DFT results

r2SCAN run on ordered Hg0.8Zn0.2Se0.8Te0.2 (Imm2) finished: lattice constant a = 4.345 Å, lattice constant b = 4.371 Å, lattice constant c = 30.93 Å, density = 7.412 g/cm³, mean distance to the nearest neighbour = 2.643 Å, shortest distance between two atoms = 2.519 Å
r2SCAN+D3(BJ)-ATM run on LaTeO4F (C2/m) finished: theoretical smallest direct gap = 3.788 eV
HSE06+D3 run on Ca2PbI6 (P-31m), 2D sheet, N = 2 layers finished: mean distance to the nearest neighbour = 3.158 Å, height between the outermost atoms = 10.70 Å, mean spacing of the layers = 7.149 Å
HSE06 run on TaPt4 (I4/m), (001) face, thickness t = 11.7 Å (remark: doubtful: it includes the strain energy of another functional's geometry) finished: surface energy = 2.21 J/m2
HSE06 run on Fe3PdNi6 (P21/m), (010) surface, 8.1 Å film finished: magnetic moment = 1.47 μB/atom
HSE06 run on MnP-type iridium monosilicide (Pnma), (010) face, thickness t = 9.7 Å (remark: doubtful: it includes the strain energy of another functional's geometry) finished: surface energy = 2.13 J/m2
HSE06 run on ordered Sn0.3125Ge0.6875 (P-4m2), neutral missing tin atom (site 2 of 3), 32-site supercell finished: theoretical gap between filled and empty levels = 0.000 eV
PBEsol run on Ag2CuInS4 (I-4), (100) face, thickness t = 11.2 Å finished: density of states within about 0.2 eV of the Fermi level = 0.440 states/eV per atom